{"formula": "hexagonal gallium nitride", "case": "V_{Ga}-F_{i} pair, q = -2", "xc": "r2SCAN", "remark": "such values missed their lab check, which had only other elements", "initial-state Ga 2p binding-energy shift from the perfect crystal (mean over 2 atoms 3.9 Å from the defect's centre) [eV]": -1.15}